r²SCAN predicts that an O atom (bonded to 1 In, 1 Ga and 2 Zn; 3.01 Å from the defect) at interstitial H (charge -1; as a hydroxyl; nearest metals Ga at 2.4 Å, Ga at 2.5 Å, In at 2.6 Å, In at 2.9 Å and Ga at 3.3 Å) in amorphous mixed oxide of indium, gallium and zinc in the atomic proportions 3:2:1 (remark: not checked against measurements; a learned potential made the glass; metals trap two of the electrons, and in HSE06 such forms are almost never as stable as charge +1; without the cell's charged background, about 0.2 eV higher per unit of positive charge; with the core hole its sign may differ) has an initial-state O 1s binding energy relative to the average for oxygen in the defect-free film of 0.00 eV and an initial-state O 1s core-level binding energy shift relative to the same atom in the defect-free structure of 0.68 eV.

r²SCAN predicts that an O atom (bonded to 2 In and 1 Ga; 3.62 Å from the defect) at interstitial H (charge +1; as a hydroxyl; nearest metals Ga at 2.3 Å, Zn at 2.4 Å, Zn at 2.4 Å, Ga at 2.7 Å and Zn at 2.7 Å) in amorphous mixed oxide of indium, gallium and zinc in the atomic proportions 1:3:2 (remark: not checked against measurements; a learned potential made the glass; without the cell's charged background, about 0.2 eV higher per unit of positive charge; with the core hole its sign may differ) has an initial-state O 1s binding energy relative to the average for oxygen in the defect-free film of -0.54 eV and an initial-state O 1s core-level binding energy shift relative to the same atom in the defect-free structure of 0.11 eV.

r²SCAN gives an O atom (bonded to 2 In and 1 Ga; 3.30 Å from the defect) at an O vacancy (charge +2; the missing O was bonded to 1 In and 2 Ga; nearest metals Ga at 1.8 Å, In at 1.9 Å, Ga at 2.9 Å, Ga at 3.2 Å and In at 3.7 Å) in non-crystalline In-Ga oxide of metal composition In:Ga = 1:1 (remark: not checked against measurements; a learned potential made the glass; without the cell's charged background, about 0.2 eV higher per unit of positive charge; with the core hole its sign may differ) an initial-state O 1s binding energy relative to the average for oxygen in the defect-free film of -0.33 eV and an initial-state O 1s core-level binding energy shift relative to the same atom in the defect-free structure of -0.45 eV.

r²SCAN predicts that an O atom (bonded to 3 In and 1 Zn; 2.92 Å from the defect) at an O vacancy with one H 2.8 Å away (charge -1; as H on metal; the missing O was bonded to 2 In and 1 Zn; the metals nearest to the vacant site are In at 1.8 Å, Zn at 1.9 Å, In at 2.5 Å, Zn at 2.7 Å and In at 3.6 Å) in non-crystalline In-Zn oxide of metal composition In:Zn = 5:1 (remark: not checked against measurements; a learned potential made the glass; it may ionize in a larger cell; metals trap two of the electrons, and in HSE06 such forms are almost never as stable as charge +1; without the cell's charged background, about 0.2 eV higher per unit of positive charge; with the core hole its sign may differ) has an initial-state O 1s binding energy relative to the average for oxygen in the defect-free film of 0.32 eV and an initial-state O 1s core-level binding energy shift relative to the same atom in the defect-free structure of -0.28 eV.

r²SCAN gives an O atom (bonded to 4 In; 3.03 Å from the defect) at an O vacancy (charge +2; the missing O was bonded to 3 In; nearest metals In at 1.8 Å, In at 2.4 Å, In at 2.5 Å, In at 3.2 Å and In at 3.3 Å) in amorphous mixed oxide of indium, gallium and zinc in the atomic proportions 10:1:1 (remark: not checked against measurements; a learned potential made the glass; without the cell's charged background, about 0.2 eV higher per unit of positive charge; with the core hole its sign may differ) an initial-state O 1s binding energy relative to the average for oxygen in the defect-free film of 0.22 eV and an initial-state O 1s core-level binding energy shift relative to the same atom in the defect-free structure of 0.22 eV.

r²SCAN gives an O atom (bonded to 2 In and 1 Zn; 3.26 Å from the defect) at an O vacancy (charge 0; the missing O was bonded to 3 In; nearest metals In at 1.9 Å, In at 2.0 Å, In at 2.6 Å, Ga at 2.7 Å and Ga at 3.2 Å) in amorphous mixed oxide of indium, gallium and zinc in the atomic proportions 2:1:3 (remark: not checked against measurements; a learned potential made the glass; with the core hole its sign may differ) an initial-state O 1s binding energy relative to the average for oxygen in the defect-free film of -0.12 eV and an initial-state O 1s core-level binding energy shift relative to the same atom in the defect-free structure of 0.10 eV.

r²SCAN predicts that an O atom (bonded to 2 Ga; 2.65 Å from the defect) at interstitial H (charge -1; as H on metal; nearest metals Ga at 1.6 Å, In at 2.0 Å, Zn at 3.0 Å, Ga at 3.1 Å and In at 3.5 Å) in amorphous mixed oxide of indium, gallium and zinc in the atomic proportions 2:3:1 (remark: not checked against measurements; a learned potential made the glass; usually not the lowest form at this charge; includes a lasting rearrangement of the glass; without the cell's charged background, about 0.2 eV higher per unit of positive charge; with the core hole its sign may differ) has an initial-state O 1s binding energy relative to the average for oxygen in the defect-free film of -0.68 eV and an initial-state O 1s core-level binding energy shift relative to the same atom in the defect-free structure of -0.05 eV.

r²SCAN gives an O atom (bonded to 2 Ga and 1 Zn; 2.88 Å from the defect) (the higher in shift of 2 such) at an O vacancy with one H 4.0 Å away (charge +1; as H on metal; the missing O was bonded to 3 Ga; the metals nearest to the vacant site are Ga at 1.7 Å, Ga at 2.1 Å, Ga at 2.4 Å, Ga at 3.0 Å and Ga at 3.4 Å) in non-crystalline Ga-Zn oxide of metal composition Ga:Zn = 5:1 (remark: not checked against measurements; a learned potential made the glass; includes a lasting rearrangement of the glass; without the cell's charged background, about 0.2 eV higher per unit of positive charge; with the core hole its sign may differ) an initial-state O 1s binding energy relative to the average for oxygen in the defect-free film of 0.59 eV and an initial-state O 1s core-level binding energy shift relative to the same atom in the defect-free structure of 0.04 eV.

r²SCAN gives an O atom (bonded to 3 Ga; 2.86 Å from the defect) at interstitial H (charge -1; as H on metal; nearest metals Ga at 1.5 Å, Ga at 2.5 Å, Ga at 2.8 Å, Ga at 3.0 Å and Ga at 3.2 Å) in Ga<sub>2</sub>O<sub>3</sub> in the amorphous phase (remark: not checked against measurements; a learned potential made the glass; usually not the lowest form at this charge; includes a lasting rearrangement of the glass; without the cell's charged background, about 0.2 eV higher per unit of positive charge; with the core hole its sign may differ) an initial-state O 1s binding energy relative to the average for oxygen in the defect-free film of 0.54 eV and an initial-state O 1s core-level binding energy shift relative to the same atom in the defect-free structure of -0.10 eV.

r²SCAN gives an O atom (bonded to 4 Zn; 3.44 Å from the defect) at an O vacancy (charge 0; the missing O was bonded to 1 Ga and 3 Zn; nearest metals Ga at 1.6 Å, Zn at 1.7 Å, Zn at 1.8 Å, Zn at 2.7 Å and Zn at 3.0 Å) in amorphous mixed oxide of indium, gallium and zinc in the atomic proportions 1:3:6 (remark: not checked against measurements; a learned potential made the glass; with the core hole its sign may differ) an initial-state O 1s binding energy relative to the average for oxygen in the defect-free film of 0.06 eV and an initial-state O 1s core-level binding energy shift relative to the same atom in the defect-free structure of 0.04 eV.

r²SCAN predicts that an O atom (bonded to 1 In, 2 Ga and 1 Zn; to 1 In, 1 Ga and 1 Zn without the defect; 2.67 Å from the defect) at an O vacancy with one H 4.0 Å away (charge +1; as H on metal; the missing O was bonded to 1 In and 2 Zn; the metals nearest to the vacant site are Zn at 1.8 Å, In at 2.2 Å, Zn at 2.3 Å, In at 2.8 Å and Ga at 3.1 Å) in a-InGaZnO<sub>4</sub> (cooling rate 270 K/ps) (remark: not checked against measurements; a learned potential made the glass; includes a lasting rearrangement of the glass; without the cell's charged background, about 0.2 eV higher per unit of positive charge; with the core hole its sign may differ) has an initial-state O 1s binding energy relative to the average for oxygen in the defect-free film of 0.18 eV and an initial-state O 1s core-level binding energy shift relative to the same atom in the defect-free structure of -0.04 eV.

r²SCAN predicts that an O atom (bonded to 1 Ga and 3 Zn; 3.22 Å from the defect) at an O vacancy (charge 0; the missing O was bonded to 1 Ga and 2 Zn; nearest metals Ga at 1.5 Å, Zn at 1.6 Å, Zn at 1.7 Å, Zn at 3.5 Å and Zn at 3.6 Å) in non-crystalline Ga-Zn oxide of metal composition Ga:Zn = 1:1 (remark: not checked against measurements; a learned potential made the glass; with the core hole its sign may differ) has an initial-state O 1s binding energy relative to the average for oxygen in the defect-free film of 0.26 eV and an initial-state O 1s core-level binding energy shift relative to the same atom in the defect-free structure of 0.05 eV.

r²SCAN gives an O atom (neighbours Ga at 1.87 Å (which has 5 O), In at 2.06 Å (5 O), In at 2.13 Å (6 O); 2.66 Å from the defect) at an O vacancy holding one H (charge -1; as H on metal; the missing O was bonded to 2 Ga and 1 Zn; nearest metals Zn at 1.6 Å, Ga at 1.7 Å, Ga at 1.9 Å, Ga at 3.2 Å and Ga at 3.2 Å) in amorphous mixed oxide of indium, gallium and zinc in the atomic proportions 1:4:1 (remark: not checked against measurements; a learned potential made the glass; metals trap two of the electrons, and in HSE06 such forms are almost never as stable as charge +1; without the cell's charged background, about 0.2 eV higher per unit of positive charge; with the core hole its sign may differ) an initial-state O 1s binding energy relative to the average for oxygen in the defect-free film of -0.56 eV and an initial-state O 1s core-level binding energy shift relative to the same atom in the defect-free structure of -0.68 eV.

r²SCAN gives an O atom (bonded to 3 Ga; 3.79 Å from the defect) at interstitial H (charge +1; as a hydroxyl; nearest metals Ga at 2.4 Å, Ga at 2.5 Å, Ga at 2.6 Å, Ga at 2.8 Å and Ga at 3.1 Å) in non-crystalline In-Ga oxide of metal composition In:Ga = 1:5 (remark: not checked against measurements; a learned potential made the glass; includes a lasting rearrangement of the glass; without the cell's charged background, about 0.2 eV higher per unit of positive charge; with the core hole its sign may differ) an initial-state O 1s binding energy relative to the average for oxygen in the defect-free film of 0.16 eV and an initial-state O 1s core-level binding energy shift relative to the same atom in the defect-free structure of -0.02 eV.

r²SCAN gives an O atom (bonded to 1 In and 3 Zn; 3.49 Å from the defect) at an O vacancy (charge 0; the missing O was bonded to 2 In and 1 Zn; nearest metals In at 2.0 Å, In at 2.1 Å, Zn at 2.6 Å, Zn at 2.8 Å and Zn at 3.4 Å) in non-crystalline In-Zn oxide of metal composition In:Zn = 1:3 (remark: not checked against measurements; a learned potential made the glass; it may ionize in a larger cell; with the core hole its sign may differ) an initial-state O 1s binding energy relative to the average for oxygen in the defect-free film of 0.27 eV and an initial-state O 1s core-level binding energy shift relative to the same atom in the defect-free structure of 0.00 eV.

r²SCAN gives an O atom (bonded to 2 In and 2 Ga; to 1 In and 2 Ga without the defect; 2.71 Å from the defect) at interstitial H (charge -1; as H on metal; nearest metals In at 1.8 Å, In at 1.8 Å, Ga at 3.0 Å, Ga at 3.1 Å and In at 3.3 Å) in non-crystalline In-Ga oxide of metal composition In:Ga = 2:1 (remark: not checked against measurements; a learned potential made the glass; usually not the lowest form at this charge; without the cell's charged background, about 0.2 eV higher per unit of positive charge; with the core hole its sign may differ) an initial-state O 1s binding energy relative to the average for oxygen in the defect-free film of -0.15 eV and an initial-state O 1s core-level binding energy shift relative to the same atom in the defect-free structure of -0.07 eV.

r²SCAN gives an O atom (bonded to 4 Zn; 3.92 Å from the defect) at interstitial H (charge -1; as a hydroxyl; nearest metals Zn at 2.5 Å, Zn at 2.5 Å, Zn at 3.3 Å, Zn at 3.4 Å and Zn at 3.6 Å) in non-crystalline Ga-Zn oxide of metal composition Ga:Zn = 1:5 (remark: not checked against measurements; a learned potential made the glass; it may ionize in a larger cell; metals trap two of the electrons, and in HSE06 such forms are almost never as stable as charge +1; without the cell's charged background, about 0.2 eV higher per unit of positive charge; with the core hole its sign may differ) an initial-state O 1s binding energy relative to the average for oxygen in the defect-free film of -0.09 eV and an initial-state O 1s core-level binding energy shift relative to the same atom in the defect-free structure of 0.17 eV.

r²SCAN predicts that an O atom (bonded to 4 In; 3.62 Å from the defect) at interstitial H (charge -1; as a hydroxyl; nearest metals In at 2.6 Å, In at 2.7 Å, In at 2.8 Å, In at 2.8 Å and In at 2.9 Å) in In<sub>2</sub>O<sub>3</sub> in the amorphous phase (remark: not checked against measurements; a learned potential made the glass; metals trap two of the electrons, and in HSE06 such forms are almost never as stable as charge +1; includes a lasting rearrangement of the glass; without the cell's charged background, about 0.2 eV higher per unit of positive charge; with the core hole its sign may differ) has an initial-state O 1s binding energy relative to the average for oxygen in the defect-free film of -0.12 eV and an initial-state O 1s core-level binding energy shift relative to the same atom in the defect-free structure of 0.00 eV.

r²SCAN predicts that an O atom (bonded to 1 In, 1 Ga and 1 Zn; to 1 In, 1 Ga and 2 Zn without the defect; 2.72 Å from the defect) at an O vacancy holding two H (charge 0; as two H on metals; the missing O was bonded to 4 Zn; nearest metals Zn at 1.9 Å, Zn at 1.9 Å, Zn at 1.9 Å, Zn at 2.2 Å and Ga at 3.5 Å) in amorphous In-Ga-Zn oxide (In:Ga:Zn = 5:1:6) (remark: not checked against measurements; a learned potential made the glass; with the core hole its sign may differ) has an initial-state O 1s binding energy relative to the average for oxygen in the defect-free film of 0.54 eV and an initial-state O 1s core-level binding energy shift relative to the same atom in the defect-free structure of -0.35 eV.

r²SCAN gives an O atom (of a hydroxyl; neighbours Ga at 1.93 Å (which has 4 O), Zn at 2.08 Å (5 O), In at 2.22 Å (6 O); H at 1.015 Å; 1.01 Å from the defect) at interstitial H (charge -1; as a hydroxyl; nearest metals Ga at 2.4 Å, Zn at 2.5 Å, In at 2.6 Å, In at 2.8 Å and In at 2.9 Å) in amorphous mixed oxide of indium, gallium and zinc in the atomic proportions 3:1:1 (remark: not checked against measurements; a learned potential made the glass; it may ionize in a larger cell; metals trap two of the electrons, and in HSE06 such forms are almost never as stable as charge +1; includes a lasting rearrangement of the glass; without the cell's charged background, about 0.2 eV higher per unit of positive charge; with the core hole its sign may differ) an initial-state O 1s binding energy relative to the average for oxygen in the defect-free film of 1.31 eV and an initial-state O 1s core-level binding energy shift relative to the same atom in the defect-free structure of 1.21 eV.

r²SCAN gives an O atom (bonded to 2 In, 1 Ga and 1 Zn; to 2 In and 2 Ga without the defect; 2.42 Å from the defect) at an O vacancy (charge 0; the missing O was bonded to 1 In and 2 Zn; nearest metals Zn at 1.6 Å, In at 1.6 Å, Zn at 1.9 Å, Ga at 3.4 Å and Ga at 3.6 Å) in amorphous mixed oxide of indium, gallium and zinc in the atomic proportions 1:2:1 (remark: not checked against measurements; a learned potential made the glass; with the core hole its sign may differ) an initial-state O 1s binding energy relative to the average for oxygen in the defect-free film of -0.21 eV and an initial-state O 1s core-level binding energy shift relative to the same atom in the defect-free structure of -0.32 eV.

r²SCAN gives an O atom (bonded to 2 In and 1 Zn; 3.46 Å from the defect) at an O vacancy (charge +2; the missing O was bonded to 1 In and 3 Zn; nearest metals In at 1.9 Å, Zn at 2.2 Å, Zn at 2.6 Å, Zn at 3.0 Å and Zn at 3.3 Å) in non-crystalline In-Zn oxide of metal composition In:Zn = 1:1 (remark: not checked against measurements; a learned potential made the glass; includes a lasting rearrangement of the glass; without the cell's charged background, about 0.2 eV higher per unit of positive charge; with the core hole its sign may differ) an initial-state O 1s binding energy relative to the average for oxygen in the defect-free film of -0.38 eV and an initial-state O 1s core-level binding energy shift relative to the same atom in the defect-free structure of 0.27 eV.

r²SCAN gives an O atom (bonded to 3 Ga and 1 Zn; 3.51 Å from the defect) at an O vacancy holding two H (charge 0; as two H on metals; the missing O was bonded to 2 Ga and 1 Zn; nearest metals Ga at 1.7 Å, Zn at 1.8 Å, Ga at 2.1 Å, Ga at 3.0 Å and Ga at 3.3 Å) in non-crystalline Ga-Zn oxide of metal composition Ga:Zn = 2:1 (remark: not checked against measurements; a learned potential made the glass; with the core hole its sign may differ) an initial-state O 1s binding energy relative to the average for oxygen in the defect-free film of 0.76 eV and an initial-state O 1s core-level binding energy shift relative to the same atom in the defect-free structure of -0.44 eV.

r²SCAN gives an O atom (bonded to 1 In and 2 Zn; to 2 In and 2 Zn without the defect; 1.89 Å from the defect) at interstitial H (charge +1; as a hydroxyl; nearest metals Zn at 2.4 Å, Zn at 2.5 Å, Zn at 2.6 Å, In at 2.7 Å and Zn at 3.0 Å) in non-crystalline In-Zn oxide of metal composition In:Zn = 1:2 (remark: not checked against measurements; a learned potential made the glass; without the cell's charged background, about 0.2 eV higher per unit of positive charge; with the core hole its sign may differ) an initial-state O 1s binding energy relative to the average for oxygen in the defect-free film of -0.20 eV and an initial-state O 1s core-level binding energy shift relative to the same atom in the defect-free structure of -0.31 eV.